Mo (space group Im-3m), free-standing 1.18 nm thick (111) film, 13 atomic layers, with 5.8 Cl atoms/nm² adsorbed in an ordered layer on the top face | r2SCAN meta-GGA | vertical distance of chlorine above the slab's uppermost atom: 1.65 Å | d_min(Cl_ads–Mo): 2.50 Å